Crystal & Case & Functional & Remark & Mean size of the quadrupole coupling C_Q of ¹⁷O (over all) [MHz] & Mean size of the quadrupole coupling C_Q of ¹⁷O (over the 99 bonded to 3 metals) [MHz] & Mean size of the quadrupole coupling C_Q of ¹⁷O (over the 7 bonded to 4 metals) [MHz] \\
\hline
amorphous Ga2O3 (a-Ga2O3) & 108 O atoms, melt-quench model no. 7, without defects & r2SCAN & such values missed their lab check; a learned potential made the glass & 5.27 & 5.46 & 2.54 \\